Calculated properties

At the rev-vdW-DF2 level, CH2OH adsorbed on Rh(111) precovered with 1.3 hfac per nm² (1.57 nm² cell, hfac: hexafluoroacetylacetonate) shows a shortest C-Rh distance (adsorbate C, surface Rh) of 2.08 angstrom, a shortest O-Rh distance (adsorbate O, surface Rh) of 2.20 angstrom, a carbon–hydrogen bond length in the adsorbate of 1.10 angstrom, a carbon–oxygen bond length in the adsorbate of 1.44 angstrom and an oxygen–hydrogen bond length in the adsorbate of 1.00 angstrom.